| Compound | Space group | Case | Theory | Remark | Result |
|---|---|---|---|---|---|
| La2Ru3CoPb4 | P-4m2 | - | HSE06 | - | DOS within ~0.2 eV of E_F 0.405 states/eV per atom; Hill shear modulus 31.20 GPa; Young's modulus E in the Hill approximation 84.38 GPa; elastic stiffness c11 129.6 GPa; elastic stiffness c12 84.02 GPa; elastic stiffness c13 69.97 GPa |
| CsTcCl6 | R-3m | - | r2SCAN | - | DOS within ~0.2 eV of E_F 1.282 states/eV per atom |
| TiPd3 | Pmmn | +3% biaxial strain in the (001) plane | SOGGA | doubtful: the average over energy may be far from the value at the Fermi level itself, and can even change the other way | DOS within ~0.2 eV of E_F 0.531 states/eV per atom |
| Y3PSb2 | P-3m1 | - | MGGAC | - | DOS within ~0.2 eV of E_F 0.102 states/eV per atom |
| RuW3C2N2 | P3m1 | - | rSCAN | - | DOS within ~0.2 eV of E_F 0.467 states/eV per atom |
| PdCu2Al3 | P4/mmm | -1.6% biaxial strain in the (001) plane | HSE12 | - | DOS within ~0.2 eV of E_F 0.144 states/eV per atom |
| CaPuO4 | R-3m | - | PBEsol+U | doubtful | DOS within ~0.2 eV of E_F 0.278 states/eV per atom; near-E_F spin polarization 100 % |
| V6WFe | Amm2 | - | PBEsol | - | DOS within ~0.2 eV of E_F 1.073 states/eV per atom |
| WTi2S6 | P-6m2 | - | BEEF-vdW | - | DOS within ~0.2 eV of E_F 0.357 states/eV per atom |
| Ti6CoPt | I4/mmm | - | AM05 | - | DOS within ~0.2 eV of E_F 1.200 states/eV per atom |
| TiTe3 | P4/mmm | +2% biaxial strain in the (110) plane | r2SCAN | - | DOS within ~0.2 eV of E_F 0.508 states/eV per atom; mean magnitude of the group velocity on the Fermi surface 7.539 10⁵ m/s; near-E_F spin polarization 47.71 %; highest spin magnetic moment among all atomic sites 1.645 Bohr magnetons; strain energy per atom 9.375 meV/atom; average in-plane stress (σ_xx + σ_yy)/2 (tensile > 0) 2.422 GPa |
| Heusler Ni2VAl | - | - | vdW-DF-cx | - | DOS within ~0.2 eV of E_F 0.931 states/eV per atom; mean magnitude of the group velocity on the Fermi surface 2.362 10⁵ m/s |